{"compound": "rutile SnO2", "space_group": "P42/mnm", "system": "substitutional nitrogen on the oxygen site complexed with substitutional gallium on the tin site, C1 geometry, q = +4", "method": "DFT (r2SCAN)", "mean separation of the defect's nitrogen atom from 2 neighbouring oxygen atoms [Å]": 1.266, "total magnetic moment (spin contribution) [μ_B]": 0}